First-principles data

[r²SCAN+rVV10] CdCa₃Se₄ (space group P4/mmm): ΔH_f = -1.90 eV atom⁻¹
[r2SCAN] Ba4Au3 (space group R-3m): ΔH_f = -0.68 eV atom⁻¹
[r²SCAN+rVV10] TlRb₄Br₆ (space group P4/mnc): ΔH_f = -1.63 eV atom⁻¹
[r2SCAN] Cd₂Na₂CsF₇ (space group I4/mmm): ΔH_f = -2.72 eV atom⁻¹
[r2SCAN] Sn₃Ga₄Sr₁₁ (space group Fm3̄m): ΔH_f = -0.59 eV atom⁻¹
[r²SCAN+rVV10] Ag₂CaBa₂S₄ (space group C2/m): ΔH_f = -1.66 eV atom⁻¹
[r2SCAN] Ba2IrN2 (space group I4/mmm): ΔH_f = -0.65 eV atom⁻¹
[r²SCAN+rVV10] TcKH₂Br₈ (space group P1̄): ΔH_f = -0.61 eV atom⁻¹
[r2SCAN] Zn₂PtTi (space group F4̄3m): ΔH_f = -0.60 eV atom⁻¹
[r²SCAN+U] LiFeVP₂O₁₀H₂ (space group P1): ΔH_f = -2.18 eV atom⁻¹
[r²SCAN+U+rVV10] NiCl6F2 (space group C2/m): ΔH_f = -0.60 eV atom⁻¹
[r2SCAN] PtRh₃B (space group C2/m): ΔH_f = -0.14 eV atom⁻¹
[r2SCAN] Sc5Mg4Ga (space group P4/mmm): ΔH_f = -0.17 eV atom⁻¹
[r2SCAN] Mn23B3C3 (space group R3m): ΔH_f = -0.07 eV atom⁻¹
[r2SCAN] YPmK₂O₄ (space group P2/m): ΔH_f = -2.94 eV atom⁻¹
[r²SCAN+U] CuAg₃Cs₄F₁₂ (space group Im3̄m): ΔH_f = -2.16 eV atom⁻¹
[r2SCAN] Sr3AlTi2O9 (space group P-3m1): ΔH_f = -3.26 eV atom⁻¹
[r2SCAN] RbTbSe₂O₈ (space group P3̄): ΔH_f = -1.69 eV atom⁻¹
[r2SCAN] PdRh₂RuLa₈ (space group P2/m): ΔH_f = -0.49 eV atom⁻¹
[r2SCAN] Sc₃AgRb₂F₁₂ (space group R3̄m): ΔH_f = -3.64 eV atom⁻¹
[r²SCAN+rVV10] In₄SbS₈ (space group Cm): ΔH_f = -0.54 eV atom⁻¹
[r2SCAN] Ag₄OF₂ (space group C2/m): ΔH_f = -0.69 eV atom⁻¹
[r²SCAN+rVV10] C₂₆H₂₂N₆S₈ (space group P1̄): ΔH_f = 0.09 eV atom⁻¹
[r²SCAN+rVV10] URbSeS (space group R3m): ΔH_f = -1.66 eV atom⁻¹